Q: What does vdW-DF-cx give for In substituting for Sn in Ba2ZrSnO6 (space group P4/mmm) (1 in 4) (remark: doubtful)?
A: The net spin magnetic moment per cell is 0.020 Bohr magnetons and the largest on-site spin moment is 0.001 Bohr magnetons.

Q: What does DFT (LDA) give for a lead-on-bismuth substitution (Pb$_{\mathrm{Bi}}$) (site 1 of 2) in ScBi$_2$FeO$_6$ (space group R3) (1 out of 6)?
A: The net spin magnetic moment per cell is 14 Bohr magnetons and the largest on-site spin moment is 4.085 Bohr magnetons.

Task: estimate the DFT-PBE result for an indium-on-germanium substitution (In$_{\mathrm{Ge}}$) (site 2 of 4) in Si$_2$GeN$_4$ (space group P1) (1 out of 4) (remark: doubtful: the moment doesn't fit the electron count, so bands are partly filled on this k-mesh).
Answer: net spin magnetic moment per cell 0.557 Bohr magnetons and largest on-site spin moment 0.166 Bohr magnetons

Task: estimate the DFT-PBE result for a manganese-on-silicon substitution (Mn$_{\mathrm{Si}}$) in zinc-blende SiGe (1 out of 16).
Answer: net spin magnetic moment per cell 3 Bohr magnetons and largest on-site spin moment 3.191 Bohr magnetons

Task: estimate the DFT-PBE result for a tin-on-antimony substitution (Sn$_{\mathrm{Sb}}$) (site 2 of 2) in Al$_4$AsPSb$_2$ (space group Pm) (1 out of 8) (remark: doubtful: the moment doesn't fit the electron count, so bands are partly filled on this k-mesh).
Answer: net spin magnetic moment per cell 0.522 Bohr magnetons and largest on-site spin moment 0.071 Bohr magnetons

Q: What does AM05 give for a lead-on-gallium substitution (Pb$_{\mathrm{Ga}}$) (site 1 of 2) in GaAlN$_2$ (space group P3m1) (1 out of 8) (remark: doubtful)?
A: The net spin magnetic moment per cell is 0.123 Bohr magnetons and the largest on-site spin moment is 0.026 Bohr magnetons.

Q: What does DFT-PBEsol give for an aluminum-on-zirconium substitution (Al$_{\mathrm{Zr}}$) in Zr$_2$GeSiO$_8$ (space group P-4m2) (1 out of 4)?
A: The net spin magnetic moment per cell is 1 Bohr magnetons and the largest on-site spin moment is 0.148 Bohr magnetons.

Q: What does DFT-HSE06 give for O substituting for Cl in Ca3AsCl3 (space group Pm-3m) (1 in 12) (remark: doubtful)?
A: The net spin magnetic moment per cell is 0.250 Bohr magnetons and the largest on-site spin moment is 0.024 Bohr magnetons.

Q: What does DFT-r2SCAN give for a neutral missing chlorine atom (v$_{\mathrm{Cl}}$) in hexagonal perovskite RbNiCl$_3$ (30 atoms per supercell)?
A: The net spin magnetic moment per cell is 11 Bohr magnetons and the largest on-site spin moment is 1.580 Bohr magnetons.

Task: estimate the r2SCANh result for a niobium-on-titanium substitution (Nb$_{\mathrm{Ti}}$) (11-fold site) in HfTi$_3$O$_8$ (space group Cm) (dopant: Nb, 16.7%) (remark: doubtful).
Answer: net spin magnetic moment per cell 0.250 Bohr magnetons and largest on-site spin moment 0.197 Bohr magnetons

Task: estimate the DFT-PBE result for a neutral missing silicon atom (v$_{\mathrm{Si}}$) (site 10 of 13) in Ge$_3$Si$_{13}$ (space group Pm) (32 atoms per supercell) (remark: doubtful).
Answer: net spin magnetic moment per cell 0.106 Bohr magnetons and largest on-site spin moment 0.013 Bohr magnetons

Task: estimate the r2SCAN+D3(BJ) result for a tellurium-on-iodine substitution (Te$_{\mathrm{I}}$) (5-fold site) in CsCu$_2$I$_3$ (space group Cmcm) (1 out of 12).
Answer: net spin magnetic moment per cell 1 Bohr magnetons and largest on-site spin moment 0.177 Bohr magnetons